With r2SCAN+rVV10, we obtain for wurtzite Al₀.₇₅Sc₀.₂₅N with 8.33% Ga on the cation sublattice ((0001) film, biaxial strain ε = +3%, one quasi-random cation arrangement in an Al₃₂Sc₁₂Ga₄N₄₈ cell) (remark: not checked against measurements) a longitudinal wave velocity along the c axis at constant electric displacement of 8.59 km s⁻¹.

With ωB97M-V/C-PCM//B3LYP-D4, we obtain for the breaking of the silicon-silicon bond in Si(SiH₃)F₂-SiH₃ (a molecular model of silicon) by the H₂F₃⁻ ion in water (microsolvated by 3 extra waters, 1 mol/L etchant, associative route) (remark: this method missed its lab check) a reactant-complex free energy at 25 °C, referenced to the free reactants of 19.5 kJ/mol, a G(first intermediate, adduct) − G(separated reactants) at 25 °C of 3.8 kJ/mol, a Gibbs free energy of the second intermediate (bond cleaved, new group on the central atom) relative to the separated reactants at 25 °C of 67.5 kJ/mol, a free energy of TS3 with respect to the isolated reactants at 25 °C for Si–F bond formation with 3 hydrogen transfers of 66.2 kJ/mol and a Gibbs free energy of the product complex relative to the separated reactants at 25 °C of -125.6 kJ/mol.

Calculations on 90° Shockley partial dislocation with an Cr interstitial in Si (space group Fd-3m, #227) (Burgers vector 1/6⟨112⟩, line along ⟨110⟩, glide plane (111), core structure: glide set, with the double-period reconstruction, one defect per 15.4 Å of line) with r2SCAN (remark: this method missed its lab check) yield a binding energy to the dislocation (positive = attractive) at a Fermi level 0.07 eV above the VBM of 0.40 eV and a binding energy to the dislocation (positive = attractive) at a Fermi level 0.59 eV above the VBM of 0.40 eV.

With HISS, we obtain for a Ge dangling bond with three Ge back-bonds in the near-interface region of Ge(001) covered by GeO₂ (0.9 Å into the Ge from interface 1, total charge +1, reaction: Ge-H + H in a bond of the channel → bare Ge + H2) (remark: one path at one site in one model; an end point may not be fully relaxed; the reactants have a lower arrangement; not checked against measurements) a reactant-state energy measured from the separated neutral dangling bond, H₂ in vacuum and a hole at the valence band maximum of germanium of 0.06 eV.

With r2SCAN, we obtain for InGaZnO₄:F (R3m, 6.25% substitution on the O site, [F] = 3.1×10²¹ cm⁻³) (crystal with Ga and Zn in separate layers, periodic array of neutral dopants, site beside 1 Ga and 3 Zn, at the undoped r2SCAN lattice, site symmetry 3m, no spin-orbit coupling) (remark: not checked against measurements; another form is close in energy, and other methods may prefer it) an electron–dopant scattering potential (rms matrix element × cell volume) for states 1.12 Å⁻¹ apart and 2.69 eV from the band edge of 27 eV Å³.

With scalar-relativistic PBE0, we obtain for the Be + Cd system (two neutral atoms in free space) (different orbitals for different spins, lowest state found) (remark: unlike r2SCAN's) a number of spin-up minus spin-down electrons with the atoms 1.8 Å apart of 0.00.

Calculations on the elementary step CHCH₂CH₂C* + * → CCH₂CH₂C* + H* on Ir(211) with harmonic transition-state theory on r2SCAN+rVV10//rev-vdW-DF2 (remark: the same calculation in rev-vdW-DF2 missed its lab check on barriers) yield a log10(kf/s⁻¹) at 200 °C of 11.5, a log10(kf/s⁻¹) at 300 °C of 11.8, a log10(kf/s⁻¹) at 400 °C of 12.0 and a base-10 logarithm of the per-site reverse rate constant in s⁻¹ at 300 °C and unit coverages of 5.2.

With HSE06, we obtain for oxygen vacancy with incorporated sulfur near the interface between amorphous HfO₂ and the amorphous In₂O₃ beneath it (in the amorphous HfO₂, 1.0 Å away from interface 1) (remark: one site in one model; this method missed its lab check) a (+4/+2) charge transition level above the VBM of amorphous In₂O₃ of 1.05 eV and a (+2/0) charge transition level above the VBM of amorphous In₂O₃ of 1.90 eV.

With ωB97M-V//ωB97X-D3(BJ), we obtain for the gas-phase dissociation Ga(hfac)⁺ → Ga + hfac⁺ (rearranged) (hfac: hexafluoroacetylacetonato) (remark: not checked against measurements) a reaction energy for dissociation at 0 K of 5.41 eV.

With r2SCAN+rVV10//rev-vdW-DF2, we obtain for the reaction Ru(dmpd)2* + H* → Ru(dmpd)* + Hdmpd* on Ru(0001) (Hdmpd: 2,4-dimethyl-1,3-pentadiene, dmpd: 2,4-dimethylpentadienyl) (remark: the same calculation in rev-vdW-DF2 missed its lab check; the saddle is only one stage's, and another may be higher; DFT didn't follow the whole path) a ΔE‡ from the separately adsorbed reactants of 0.94 eV.

With PBE0-D3(BJ)//ωB97X-D3(BJ), we obtain for the homogeneous gas reaction in which PtCl₂(CO)₂ oxidatively adds SiH₂Cl₂ to afford Pt(SiH₂Cl)Cl₃(CO)₂ (remark: the same calculation in ωB97M-V missed its lab check on transition metals' reaction enthalpies) an enthalpy of reaction at 298 K of 128.1 kJ/mol.

With r2SCAN+rVV10, we obtain for MoCl5 adsorbed on a full inhibitor layer of butanethiol (bound by BuSH + OH* → C4H9S* + H2O; 3.0 per nm²) on hydroxylated ZrO₂(-111) in the monoclinic phase, with 4.5 bridging OH/nm² (surface cell area 1.33 nm²) a shortest distance from the molecule's Cl to the surface's Zr of 2.73 Å, a closest Mo···S contact, Mo of the molecule to S of an inhibitor of 2.34 Å, a z(Mo, precursor) − z(top heavy atom, undisturbed layer) of -2.3 Å and a net charge of the adsorbed molecule by Bader charge analysis of -0.55 e.